[LDA] Al4Ru2Sc3Ti3 (space group I4/mmm) (remark: doubtful: it includes the strain energy of another functional's geometry): ΔH_mix relative to Sc3RuAl2 (P4/mmm) and Ti3RuAl2 (P4/mmm) = 17.74 meV per atom